Pm-3m PbTiO3(110) on Cm ScAl3N4(010) [wurtzite (11-20)] was studied in r²SCAN+rVV10, where its W_sep equals 2.11 J m-2, its shortest interfacial contact distance equals 1.75 angstrom and its interface dipole barrier equals 0.17 eV.

Within r²SCAN+rVV10, an orthorhombic MgGeN2 (010)/orthorhombic ZrO2 (210) junction is found to have a W_sep of 1.74 J m-2, a shortest interfacial contact distance of 1.82 angstrom and an interface dipole barrier of 0.47 eV.

a cubic Si (111)/hexagonal Li3P (0001) junction was studied in r²SCAN+rVV10, where its W_sep equals 1.11 J m-2, its shortest interfacial contact distance equals 2.26 angstrom and its interface dipole barrier equals 2.43 eV.

Within r²SCAN+rVV10, a cubic PrHg (111)/InSe (0001) (P-6m2) junction (remark: this method failed a lab check: work of separation) is found to have a W_sep of 1.95 J m-2.

Within r²SCAN+rVV10, a tetragonal Cs2HgO2 (001)/hexagonal CdSe (10-10) junction is found to have a W_sep of 0.36 J m-2, a shortest interfacial contact distance of 2.14 angstrom and an interface dipole barrier of -2.07 eV.

a triclinic CaGe2O5 (010)/tetragonal SnO (001) junction was studied in r²SCAN+rVV10, where its W_sep equals 0.47 J m-2, its shortest interfacial contact distance equals 2.28 angstrom and its interface dipole barrier equals -0.06 eV.

a W (100) (Pm-3n)/cubic Co (100) junction was studied in r²SCAN+rVV10, where its W_sep equals 5.65 J m-2, its shortest interfacial contact distance equals 2.42 angstrom and its junction contact potential equals 0.76 eV.

Within r²SCAN+rVV10, a cubic Co2MnSi (110)/rhombohedral NaHF2 (01-12) junction (remark: this method failed a lab check: work of separation) is found to have a W_sep of 0.35 J m-2.

B-ended ScB2 (11−21) covered by Au (001) was studied in r²SCAN+rVV10, where its W_sep equals 2.98 J m-2, its adhesion energy Wad (capped at twice the metal's surface energy) equals 2.79 J m-2, its wetting angle equals 0 degrees and its vertical distance across the interface equals 1.54 angstrom.

Within r²SCAN+rVV10, a cubic LaMg3 (100)/orthorhombic YScO3 (100) junction (remark: this method failed a lab check: work of separation) is found to have a W_sep of 1.34 J m-2.

Within r²SCAN+rVV10, P6/mmm YSi2(10-11) on Pnma Sb2S3(100) (remark: this method failed a lab check: work of separation) is found to have a W_sep of 0.52 J m-2.

P-3m1 HfSe2(0001) on F-43m ScPdSb(110) was studied in r²SCAN+rVV10, where its W_sep equals 0.72 J m-2, its shortest interfacial contact distance equals 2.59 angstrom and its interface dipole barrier equals 1.01 eV.

an orthorhombic Pt2Ge3 (100)/cubic PdAs2 (110) junction was studied in r²SCAN+rVV10, where its W_sep equals 2.12 J m-2, its shortest interfacial contact distance equals 2.43 angstrom and its junction contact potential equals -0.18 eV.

a trigonal HfS2 (0001)/rhombohedral Ba3P2O8 (0001) junction was studied in r²SCAN+rVV10, where its W_sep equals 0.27 J m-2, its shortest interfacial contact distance equals 3.20 angstrom and its interface dipole barrier equals 0.83 eV.

a hexagonal WSe2 (0001)/trigonal Ge2Sb2Te5 (0001) junction was studied in r²SCAN+rVV10, where its W_sep equals 0.29 J m-2, its shortest interfacial contact distance equals 3.66 angstrom and its interface dipole barrier equals -0.01 eV.

I4/mcm W5Si3(110) on P63/mmc BN(0001) was studied in r²SCAN+rVV10 (remark: this method failed a lab check: work of separation), where its W_sep equals 0.43 J m-2.